At the r²SCAN level, an In atom (bonded to 5 O; 3.74 Å from the defect) at an O vacancy (charge 0; the missing O was bonded to 1 In, 1 Ga and 2 Zn; nearest metals Ga at 1.5 Å, Zn at 1.5 Å, In at 2.2 Å, Zn at 2.5 Å and Zn at 3.6 Å) in amorphous InGaZnO4 (cooled at 3 K/ps) (remark: not checked against measurements; a learned potential made the glass; with the core hole its sign may differ) shows an initial-state contribution to the In 1s binding energy shift from the average over In atoms in the defect-free film of -0.04 eV and an initial-state contribution to the In 1s binding energy shift, referenced to the same atom with no defect present of -0.07 eV.